Computed values

Crystal, Case, Theory, Remark, D_0 [eV]
the gas-phase dissociation Si(SiH3)Cl → Si(SiH3) + Cl, -, PBE0-D3(BJ)//ωB97X-D3(BJ), not checked against measurements, 4.28
gas-phase dissociation GaMeI2 → GaMeI + I, -, B2GP-PLYP-D3(BJ)//ωB97X-D3(BJ), not checked against measurements, 3.12
removal of one hydrogen atom from an isolated C₂H₅Cl molecule to leave CH₃CHCl, parent molecule: chloroethane, PBE0-D3(BJ)//ωB97X-D3(BJ), not checked against measurements, 3.92
the gas-phase dissociation TaF3(NH2) → TaF2(NH2) + F, -, r2SCAN-D4//ωB97X-D3(BJ), not checked against measurements, 6.03
gas-phase dissociation AlHEt → AlH + C2H5, -, CCSD(T)//ωB97X-D3(BJ), not checked against measurements, 1.68
the gas-phase dissociation InF3(NHMe2) → InF3 + HNMe2, -, r2SCAN-D4//ωB97X-D3(BJ), not checked against measurements, 1.67
the gas-phase dissociation TiCl(NH2)2 → Ti(NH2)2 + Cl, -, PBE0-D3(BJ)//ωB97X-D3(BJ), not checked against measurements, 5.00
gas-phase dissociation GaMe3(SMe2) → GaMe3 + Me2S, -, ωB97M-V//ωB97X-D3(BJ), not checked against measurements, 0.54
the gas-phase dissociation Ta(SH)5 → Ta(SH)4 + SH, -, B2GP-PLYP-D3(BJ)//ωB97X-D3(BJ), not checked against measurements, 2.69
removal of one sulfur atom from an isolated RuS₃ molecule to leave RuS₂, -, PBE0-D3(BJ)//ωB97X-D3(BJ), not checked against measurements; a ground state's spin is unsure, 3.83
the gas-phase dissociation MoCp2Cl → MoCp2 + Cl, -, ωB97M-V//ωB97X-D3(BJ), not checked against measurements, 3.49
removal of one fluorine atom from an isolated MoOF₄ molecule to leave MoOF₃, -, PBE0-D3(BJ)//ωB97X-D3(BJ), not checked against measurements, 4.28